Simulation summary

Q: What does hybrid DFT (HSE06) give for the (010) surface of CaCuIn₂ (Cmcm) (slab thickness = 10.6 Å)?
A: The vacuum work function is 2.90 eV.

Task: estimate the hybrid DFT (HSE06) result for the (11-20) surface of BaNiCu2 (R3m) (4.2 Å film).
Answer: vacuum work function 3.25 eV

Q: What does hybrid DFT (HSE06) give for the (101̄0) surface of Hf₃AuCu₂Zn₃ (P6̄2m) (slab thickness = 12.0 Å)?
A: The vacuum work function is 3.88 eV.

Q: What does hybrid DFT (HSE06) give for a thin (0001)-oriented layer of MoPt₃Pd₃ (~9 Å thick, indexed on the ordered crystal's axes, outermost Pd replaced by Au)?
A: The vacuum work function is 5.22 eV.

Q: What does r2SCAN+rVV10 give for the (100) surface of Cr₃Rh₄ (I4/mmm) (slab thickness = 6.6 Å) (remark: doubtful: the cells may be in different spin or electronic states, so their differences needn't come from the stated change)?
A: The vacuum work function is 4.29 eV.

Task: estimate the HSE12s result for the (100) surface of V5Mo7 (C2/m) (19.4 Å film).
Answer: vacuum work function 4.65 eV

Task: estimate the HSE12 result for a thin (0001)-oriented layer of TaNi₃ (~13 Å thick).
Answer: vacuum work function 5.04 eV

Q: What does rVV10 give for a 2D sheet of Nb₂WS₆ (C2/m) (1 layer thick)?
A: The vacuum work function is 5.68 eV.